Calculated properties

At the transition-state theory on rev-vdW-DF2//r²SCAN+rVV10 (no better than guessing on published processes) level, the initial uptake of bis(ethylcyclopentadienyl)ruthenium after the inhibitor butanal (100 Pa; a layer with a one-molecule gap in each cell wherever it stays) on bare Co(0001) vs. methylated a-SiO2 as a SiOCH model (2.8 nm⁻² Si-CH3, 1.4 nm⁻² OH) (precursor gas at 10 Pa) (remark: this method missed its lab check on sticking probabilities; first steps on ideal surfaces, not a film's selectivity; one patch of a glass that a learned potential made; the limits are for a further step that takes 1 s or no time; the slab may have a lower form; this approach missed its lab check on selectivity; uptake on Co(0001) is rough; uptake on SiOCH may be too high) shows a lower limit of log_10[R_uptake(Co(0001))/R_uptake(SiOCH)] at 150 °C of 0.2 and an orders of magnitude by which uptake on Co(0001) is faster than on SiOCH at 150 °C, upper limit of 3.1.